Relaxed structures from a DFT study of Si on Hf's site next to Ti on Hf's site in HfSiO4 (I41/amd)

They can include metastable forms, forms that only their symmetry keeps from distorting, and reference structures, such as a clean host or a free molecule. Many lattices were held, and may come from another functional. Learned potentials proposed many of the starting structures, and made any amorphous part.

A supercell with the defect (28 Hf, 120 O, 31 Si and 1 Ti atoms, charge -1, net moment 1 μB), relaxed in HSE06:
180
Lattice="9.8718 3.2906 8.9562 3.2906 -9.8718 -8.9562 -3.2906 9.8718 -8.9562" pbc="T T T"
O -0.004 0.408 -16.84
Si -0.003 1.6 -15.707
O 1.21 -1.621 -15.27
O 1.326 1.571 -14.837
Hf 3.208 1.65 -14.241
O 3.267 -0.421 -13.776
O 0 3.319 -13.214
Si 3.3 -1.628 -12.688
O 2.105 -4.927 -12.279
O 4.3 1.64 -12.296
O 1.771 1.726 -12.222
Si -0.001 2.006 -12.144
O 2.092 -1.647 -11.601
O 4.516 -1.626 -11.608
Si 3.322 -4.931 -11.195
Si 3.092 1.657 -11.205
Ti -0.006 5.115 -11.018
O 6.538 0.434 -10.805
O -0.002 0.589 -10.813
O 6.518 2.852 -10.802
O -0.004 2.939 -10.708
O 3.302 -6.149 -10.123
O 3.309 -3.719 -10.115
O 3.173 0.436 -10.125
O 3.191 2.855 -10.107
Hf 3.283 -8.237 -9.703
Hf 3.286 -1.653 -9.706
Si 6.547 1.642 -9.715
Hf 3.253 4.936 -9.708
Si -0.004 1.698 -9.615
O 5.371 -1.653 -9.295
O 1.214 -1.598 -9.296
O 5.34 4.946 -9.329
O -1.226 4.974 -9.223
O 1.221 4.977 -9.225
O 5.382 -4.936 -8.624
O 5.335 1.616 -8.64
O 7.769 1.641 -8.642
O 1.207 1.667 -8.563
O -1.212 8.227 -8.623
Hf 3.295 -4.984 -8.186
Si 6.585 -1.652 -8.213
Hf 3.287 1.638 -8.198
Si 6.544 4.935 -8.233
Si -0.001 4.957 -8.168
O 3.284 -7.046 -7.853
O 3.283 -2.893 -7.794
O 3.297 -0.455 -7.788
O 3.306 3.713 -7.785
O 3.314 6.15 -7.782
O 6.483 3.701 -7.181
O 6.509 6.158 -7.164
O 6.581 -2.867 -7.13
O 6.577 -0.44 -7.129
O 0.007 3.732 -7.096
O 0.005 6.163 -7.083
Hf 6.556 -4.946 -6.701
Si 3.285 -1.683 -6.716
Hf 6.589 1.647 -6.726
Hf -0.006 1.651 -6.665
Si 3.315 4.931 -6.706
Hf -0.007 8.242 -6.713
O 2.087 -5.061 -6.273
O 4.489 -5.059 -6.276
O 2.08 1.628 -6.285
O 4.509 1.62 -6.304
O 8.662 1.666 -6.32
O 2.086 8.222 -6.303
O 4.518 8.233 -6.302
O 8.54 4.858 -5.88
O 2.073 -1.692 -5.631
O 4.495 -1.7 -5.628
O 8.657 -1.648 -5.63
O 2.104 4.929 -5.617
O 4.524 4.929 -5.611
Hf 6.659 4.936 -5.287
Hf 6.581 -1.653 -5.221
Si 3.302 1.611 -5.215
Si 9.872 1.707 -5.213
Hf 0.02 4.949 -5.205
Si 3.302 8.223 -5.226
Si 3.287 -5.173 -5.15
O 6.52 -6.152 -4.805
O 6.54 -3.729 -4.806
O -0.011 0.426 -4.798
O 6.58 0.429 -4.82
O 0 2.855 -4.798
O 6.614 2.86 -4.831
O 0.018 7.024 -4.801
O 6.631 7.007 -4.807
O 9.874 0.443 -4.164
O 3.285 -3.922 -4.107
O 9.852 -3.714 -4.13
O 3.293 0.39 -4.144
O 3.315 2.837 -4.141
O 9.873 2.867 -4.095
O 3.321 7.009 -4.14
O 3.282 9.438 -4.144
Si 6.507 -4.94 -3.713
Hf 3.279 -1.729 -3.75
Hf 9.881 -1.615 -3.728
Si -0.011 1.641 -3.716
Si 6.591 1.65 -3.747
Hf 3.363 4.926 -3.729
Si 6.64 8.219 -3.715
O 1.189 -1.669 -3.339
O 5.362 -1.654 -3.324
O 7.791 -1.641 -3.321
O 1.255 4.938 -3.315
O 5.568 4.929 -3.341
O 8.099 5.019 -3.269
O 7.748 -4.937 -2.658
O 1.212 1.645 -2.651
O 7.795 1.636 -2.655
O 5.378 1.659 -2.666
O 5.397 8.222 -2.656
O 5.313 -4.937 -2.609
O 7.834 8.225 -2.61
Hf 9.878 1.717 -2.301
Si 6.778 4.953 -2.254
Hf 9.837 -4.918 -2.241
Si 6.576 -1.642 -2.24
Hf 3.298 1.635 -2.248
Hf 3.311 8.225 -2.246
O 3.28 -2.796 -1.861
O 9.877 -2.829 -1.828
O 3.291 -0.41 -1.828
O 9.888 -0.395 -1.839
O 3.334 3.732 -1.844
O 3.334 6.145 -1.84
O 6.577 -2.85 -1.152
O 6.579 -0.424 -1.163
O 6.702 3.734 -1.175
O 6.672 6.15 -1.155
O 6.566 10.3 -1.162
Si 9.88 -1.607 -0.751
Hf 6.596 1.655 -0.762
Si 3.292 -1.614 -0.745
Si 3.311 4.937 -0.749
Hf 6.609 8.227 -0.747
O 11.053 -4.941 -0.353
O 4.523 1.666 -0.368
O 2.096 1.655 -0.347
O 8.666 1.7 -0.345
O 4.508 8.226 -0.343
O 4.51 -1.656 0.329
O 8.661 -1.611 0.324
O 11.091 -1.627 0.342
O 4.526 4.945 0.322
O 8.657 4.962 0.395
Hf 6.589 -1.645 0.748
Si 3.317 1.652 0.725
Si 9.873 1.663 0.741
Hf 6.575 11.519 0.735
Hf 6.572 4.942 0.755
O 6.578 0.44 1.155
O 6.56 2.867 1.16
O 6.575 7.01 1.17
O 6.571 9.442 1.166
O 3.38 0.421 1.779
O 9.869 0.439 1.819
O 3.358 2.873 1.797
O 9.869 2.864 1.843
Hf 9.893 -1.653 2.246
Si 6.556 1.65 2.242
Si 6.583 8.23 2.247
O 5.345 4.943 2.661
O 7.777 4.935 2.677
O 5.348 1.646 3.338
O 7.769 1.65 3.325
O 7.799 8.227 3.329
Hf 9.849 1.631 3.73
Si 6.554 4.943 3.745
O 9.894 -0.444 4.143
O 6.541 3.724 4.821
Hf 6.506 1.646 5.224
O 8.616 1.628 5.625
O 8.638 4.935 6.305
Si 9.842 1.63 6.698
O 9.856 2.852 7.76
